{"compound": "clean W(110) vs. a-Si3N4 bearing 4.3 NH2/nm² and 4.3 NH/nm²", "system": "initial uptake of HfCl4 after the inhibitor 3-hexyne (100 Pa; a layer with a one-molecule gap in each cell wherever it stays), precursor pressure of 10 Pa", "method": "transition-state theory on rev-vdW-DF2//r²SCAN+rVV10 (no better than guessing on published processes)", "remark": "this method missed its lab check on sticking probabilities; first steps on ideal surfaces, not a film's selectivity; one patch of a glass that a learned potential made; the limits are for a further step that takes 1 s or no time; the slab has a lower form; this approach missed its lab check on selectivity; uptake on Si3N4 may be too high; uptake on W(110) is rough", "lower bound on log10 of the ratio of uptake rates, W(110) to Si3N4, at 350 °C": -4.6, "upper bound on log10 of the uptake-rate ratio, W(110) to Si3N4, at 350 °C": -3.0}